Simulation summary

As measured, GaAs (F-43m) has a static permittivity of 13.1 (300 K). Within r2SCAN, wurtzite gallium arsenide in P6_3mc, hexagonal is found to have a mean static permittivity of 12.9, a mean polar phonon of 36 meV and a mean phonon of 22 meV.
Cu2CdGeSe3S in Cm, monoclinic was studied in r2SCAN, where its mean static permittivity equals 13.6, its mean polar phonon equals 25 meV and its mean phonon equals 19 meV.
Experimentally, SiC (3C and 6H) has a static permittivity of 9.7. Within r2SCAN, silicon carbide in P3m1, trigonal is found to have a mean static permittivity of 9.9, a mean polar phonon of 121 meV and a mean phonon of 75 meV.
Na2PdC2 in P-3m1, trigonal was studied in r2SCAN, where its mean static permittivity equals 10.6, its mean polar phonon equals 23 meV and its mean phonon equals 42 meV.